reaction Ni(PF3)* → Ni* + PF3* on Ni/Si-terminated NiSi(010) (axes b < a < c) / RPBE//rev-vdW-DF2 (remark: this method puts whole depositions too far uphill) / reaction energy with each species adsorbed separately: 0.51 eV
face-centered cubic Au, substitutional Zr impurity (Zr_Au) / RPBE (remark: the same calculation in PBEsol missed its lab check) / defect relaxation volume: 3.2 Å^3 / formation energy sensitivity to equibiaxial tensile strain in the (111) plane, ∂E_form/∂ε: -14 meV/% / ∂E_form/∂ε for [100] uniaxial loading with free lateral relaxation, tensile strain positive: -2 meV/%
Re (P6_3/mmc, No. 194), one nitrogen atom captured by a single vacancy, N neighboring 5 Re, incl. vacancy formation, μ_N from N2(g) / r²SCAN (remark: not checked against measurements) / solution energy E_sol excluding zero-point energy: 2.42 eV / zero-point-corrected energy of solution ΔE_sol: 2.45 eV
B1 MgO, Li–Li complex (Li_Mg–Li_Mg), charge -1, spin 1/2, about C2v symmetry, nucleus: Mg with 6 O at 2.04 to 2.13 Å, 2.1 Å from the atom with the most spin, mean of 2 alike / HSE06 (remark: HSE06, which gave the structure, may spread the hole too far) / atomic spin population (Voronoi partitioning): 0.000 electrons / local s-channel spin population (PAW-sphere projection): -0.002 electrons / d-projected spin magnetization within the atom's PAW sphere: 0.001 electrons
amorphous Ga-Zn oxide (Ga:Zn = 1:2), Zn atom (bonded to 4 O; 3.36 Å from the defect) at an O vacancy (charge +2; the missing O was bonded to 2 Ga and 1 Zn; nearest metals Zn at 2.8 Å, Ga at 2.9 Å, Ga at 3.0 Å, Zn at 3.0 Å and Ga at 3.3 Å) / LAK on r²SCAN geometries (remark: such values missed their lab check; a learned potential made the glass; includes a lasting rearrangement of the glass) / nuclear quadrupole coupling constant C_Q of ⁶⁷Zn: 25.3 MHz
gaseous W(OH)3Br2 / ωB97X-D3(BJ) / dipole moment: 2.19 D
hydroxylated anatase TiO2(001) slab with 4.7 terminally bound OH per nm² of surface, N atom (in C8H25N4Ti; bonded to H, 2 C and Ti; donating an H bond to O) of reacted Ti(NMe2)4 (turned into C8H25N4Ti (with H from the slab, on O)), θ = 0.78 nm⁻² / r²SCAN on r²SCAN+rVV10 geometries (remark: the real surface's full reconstruction is left out; other products may be lower) / ground-state q_Bader(N): -1.22 e / Q_Bader of N (final state, incl. core-hole charge): -1.34 e / extra electrons in the adsorbate's Bader volumes with the core hole relative to the ground state (overestimate of charge transfer): 0.11
the gas-phase dissociation W(PF3)4⁺ → W(PF3)3 + PF3⁺ / ωB97M-V//ωB97X-D3(BJ) (remark: not checked against measurements) / D(0 K): 5.09 eV
alpha-Al2O3, C–vacancy complex (C_Al–V_Al), lowest-energy structure taken separately for each charge / DD-r²SCAN (remark: the supercell may bias an open shell's anisotropy; not checked against measurements) / ∂E^f/∂ε_biax, (001) plane, tensile ε > 0, q = -1, E_F = VBM: -52 meV/% / dE_f/dε for uniaxial stress ∥ [100] (ε > 0 in tension, q = -1, E_F = E_VBM, min. over orientations): -41 meV/% / strain coefficient of the formation energy (tension positive) for uniaxial loading along [100] with free lateral relaxation, most positive over orientations, charge -1, Fermi level at E_V: 17 meV/%
freestanding anatase (I41/amd) TiO2 (101) slab with 6 cation layers, (2×1) slab cell, clean, 1 Al-for-Ti and 1 F-for-O substitutions per 39 Å² surface unit cell, dopants in the subsurface cation layer (second from the surface) / r²SCAN+rVV10 (remark: not checked against measurements; the k-mesh can miss a band edge) / ionisation energy at the face closer to the dopants: 7.74 eV / energy from the valence band maximum to the vacuum level at the far face: 7.68 eV / electron affinity (E_vac − E_C), near-dopant face: 5.10 eV / E_EA at the face opposite the dopant side: 5.04 eV / calculated E_gap (counting any surface states): 2.6 eV
ordered Hf0.5Zr0.5O2 (P-1, No. 2), substitutional Ca on the Zr site (Ca_Zr), chemically ordered alloy / HSE06 / d_min(Ca–O), q = +2: 2.17 Å / off-center displacement of Ca (charge state +2): 0.22 Å / d_min(Ca–O), q = +1: 2.16 Å / off-center displacement of Ca (charge state +1): 0.24 Å / d_min(Ca–O), q = 0: 2.20 Å / off-center displacement of Ca (charge state 0): 0.20 Å
thermal ALD cycle Ru(PF3)5 / purge / O2 / purge for Ru on Ru(0001), doses: 10 Pa for 2 s then 100 Pa for 10 s, with 5 s purges / a mean-field microkinetic model on optB88-vdW//rev-vdW-DF2 (worse than guessing on published processes) (remark: this model missed its lab check; self-limited growth, with solid RuO2 favoured) / net areal density of Ru atoms added per cycle at 300 °C: 0.47 atoms/nm²
polar orthorhombic (Pca21) ZrO2 with Si on 3.12% of the cation sites and Ti on 3.12% of the cation sites, stress-free, one quasi-random Zr30SiTiO64 cell, single domain, axis 1 the long one and 3 along the polarization as counted from fluorite / r²SCAN (remark: not checked against measurements; the polar phase is strongly distorted) / second-order elastic constant C44: 67 GPa / second-order elastic constant C55: 38 GPa / second-order elastic constant C66: 65 GPa
(001) surface of monoclinic HfO2, hydroxylated with 7.6 bridging OH per nm², reaction O-AlMeCl* + H2O → O-AlCl(OH)* + CH4 (co-reactant's ligand exchange; following O-H* + AlMe2Cl → O-AlMeCl* + CH4; the grafted Al is bonded to two O and one OH of the surface), slab area 1.06 nm² per cell / r²SCAN+rVV10 / zero-point vibrational energy (ZPVE) correction to the barrier from the adsorbed state: -0.12 eV / zero-point vibrational energy (ZPVE) correction to the transition state energy with respect to the isolated reactants: 0.01 eV / zero-point correction to the adsorption energy of the unreacted molecule: 0.13 eV / ZPE contribution to ΔE_rxn (separated products relative to separated reactants): 0.06 eV
gas-phase dissociative ionization e⁻ + SnH3(NMe2) → SnH3 + NMe2⁺ (rearranged) + 2 e⁻ / r²SCAN-D4//ωB97X-D3(BJ) (remark: not checked against measurements) / 0 K thermochemical threshold energy: 8.25 eV
gaseous Sc(CH3NC(CH3)NCH2)(Me-amd)2, Me-amd: N,N'-dimethylacetamidinate / ωB97X-D3(BJ) / dipole moment: 0.23 D
near-interfacial V_O defect containing 2 added F atoms, a-ZrO2 on a-SiO2, in the amorphous ZrO2, 1.2 Å away from interface 1 / HSE06 (remark: one site in one model) / net spin moment, q = 0: 0.00 μ_B
single-layer MoS2, etch step O3(g) → O (on 1 S) + O2 (near the surface, with no covalent bond to it) (O3 breaking its O-O bond), 1.40 nm^2 surface supercell / r²SCAN+rVV10 / TS Bader partial charge on the reacting S atom: -0.28 e
reaction SiH3CH3* → SiH2CH3* + H* on Si-terminated CoSi2(111) precovered with 1.8 PF3 per nm², cell cross-section 1.12 nm^2 / RPBE//rev-vdW-DF2 (remark: the reactant is unbound in this method, so this means little) / energy barrier for the surface reaction from the adsorbed initial state: 0.69 eV
reaction Ir(CH2CHCHCH)(Cp)* → Ir(Cp)* + CH2CHCHCH* on Ir(100) / rev-vdW-DF2 / TS Ir···C distance (bond cleavage): 2.84 Å / imaginary frequency of the transition state (magnitude, rigid slab): 57 cm-1 / transition-state net Bader charge of the adsorbate: 0.10 e / ZPE difference between transition state and initial state: -0.04 eV
hydroxylated α-cristobalite SiO2(101) (single silanols, 4.9 OH/nm²), reaction O-NbF4* + H2O → O-NbF3(OH)* + HF (co-reactant's ligand exchange; following O-H* + NbF5 → O-NbF4* + HF; the grafted Nb is bonded to one O and one OH of the surface), slab area 1.63 nm² per cell / HSE06-D3(BJ)//r²SCAN+rVV10 with a CCSD(T) cluster correction (remark: not checked against measurements) / reactant adsorption energy (negative if bound): -0.84 eV / energy of reaction ΔE_r (reactants and products both separated): 0.38 eV / ΔE_rxn from separated reactants to products still adsorbed on the surface: 0.01 eV / desorption energy E_des of the gaseous product: 0.37 eV
amorphous Ga2O3, O atom (bonded to 3 Ga; 3.82 Å from the defect) at interstitial H (charge -1; as a hydroxyl; nearest metals Ga at 2.5 Å, Ga at 2.6 Å, Ga at 3.1 Å, Ga at 3.1 Å and Ga at 3.2 Å) / HSE06 on r²SCAN geometries (remark: such values missed their lab check; a learned potential made the glass; metals trap two of the electrons; includes a lasting rearrangement of the glass) / ¹⁷O quadrupole coupling constant (C_Q): 6.19 MHz
ordered In0.25Al0.75P (P-43m, No. 215), substitutional Ta on the Al site (Ta_Al), chemically ordered alloy / r²SCAN (remark: the spin is unsure) / no. of unpaired electrons for defect charge +2: 0.0 / no. of unpaired electrons for defect charge +1: 1 / no. of unpaired electrons for defect charge 0: 2 / m_loc(Ta), q = +1, PAW-sphere projection: 0.64 μ_B / m_loc(Ta), q = 0, PAW-sphere projection: 1.15 μ_B
amorphous LaAlO3 network, one Ne atom, at one cell's bottleneck, in a ring of 1 Al, 3 La and 4 O atoms, centred 1.68 Å from the nearest atom of the undisturbed glass, closest contact Ne to O 2.40 Å, at the transition state / r²SCAN+rVV10 (remark: a learned potential made the glass; bonds of the glass change) / QTAIM charge of Ne: -0.06 e / maximum host-atom displacement: 1.00 Å / deformation energy of the glass: 0.90 eV / residual E_strain (gas removed): 0.08 eV